1. GeSe (#194), at 2 GPa: HSE12 calculated band gap 0.00 eV [measured: GeSe (orthorhombic, Pnma) at ambient pressure: band gap 1.16 eV]